First-principles data

With LDA, we obtain for a slab cut parallel to the (001) plane of Rh3Ni4 (about 12 Å thick ({100} on the underlying cubic axes), with Ir for the outermost Rh) (remark: doubtful) a workfunction of 6.0 eV.
Calculations on a neutral Ge-on-Sn antisite defect (site 1 of 2) in SnGe3 (space group R3m, No. 160) (32-atom cell, Ge-rich) with HSE06 (remark: doubtful: it includes the strain energy of another functional's geometry) yield a formation energy of 0.1 eV.
With PBEsol, we obtain for NiAgCu5 (space group I4mm, No. 107) an elastic stiffness coefficient c33 of 181.1 GPa, an elastic stiffness coefficient c44 of 89.97 GPa, a polycrystalline Poisson's ratio ν (Hill average) of 0.354, a longitudinal wave velocity of the polycrystalline aggregate of 4.954 km/s, a v_t (polycrystal) of 2.352 km/s and a Debye temperature from elastic constants of 344.4 K.
With PBEsol, we obtain for a neutral Y-site vacancy (14-fold site) in Y6NiSn2 (space group P-62m, No. 189) (27-atom cell) a greatest distance moved by any host atom of 0.388 Å.
With r2SCAN, we obtain for HfZrIr2Ni2 (space group Pm, No. 6) a cell volume per atom of 16 Å³ per atom.
Calculations on the (110) surface of Pd2Cu2Sn (space group C2/m) (10.1 Å film) with PBEsol yield a surface energy σ of 1.6 J m⁻².
Calculations on a (11-20)-oriented surface of InGa2AlO6 (space group R-3, No. 148) (10.3 Å film) with SevenNet-l3i5 (machine-learned potential) yield a surface energy σ of 1.1 J m⁻².
With optB88-vdW, we obtain for Cd substituting for Ga in GaAl5Sb6 (space group R3) (1 in 4) (remark: doubtful: it includes the strain energy of another functional's geometry) a substitutional energy of 0.6 eV.
Calculations on a substitutional Sn impurity at the Sb site in BaCuSbSe3 (space group P-1, No. 2) (1 in 6) with r2SCAN+SOC (remark: doubtful: it includes the strain energy of another functional's geometry) yield a substitutional energy of -0.3 eV.
With r2SCAN+D4, we obtain for a neutral In vacancy (site 2 of 3) in In7AlP8 (space group Fmm2) (32-atom cell) a calculated max. energy gap near E_F of 1.278 eV and a calculated gap between the highest occupied and lowest unoccupied levels of 0.000 eV.
Calculations on the (100) surface of BeZn3S4 (space group I-42m) (10.5 Å film) with LDA yield a calculated lowest direct band-gap energy E_dir of 1.259 eV.
Calculations on a neutral W-site vacancy in NbWCr2 (space group P4/mmm, No. 123) (32-atom cell, from the pure elements) with BEEF-vdW (remark: doubtful: it includes the strain energy of another functional's geometry) yield a formation energy of 4.6 eV.
With HSE06, we obtain for a (111)-oriented surface of Ni6In2N (space group Fm-3m, No. 225) (4.3 Å film) a calculated band gap of 0.0 eV.
With SevenNet-l3i5+D3(BJ) (machine-learned potential), we obtain for a (010)-oriented surface of BeHg5Te6 (space group Cm, No. 8) (20.2 Å film) a surface energy σ of 0.3 J m⁻².
With r2SCAN, we obtain for a (010)-oriented surface of Ni2AlP (space group P21/c, No. 14) (8.2 Å film) a density of electronic states g(E) within roughly 0.2 eV on either side of the Fermi level of 0.490 states/eV per atom.
Calculations on a (0001)-oriented surface of CmCl3 (space group P63/m, No. 176) (10.3 Å film) with HSE06 yield a total magnetic moment per atom of 1.8 μB per atom.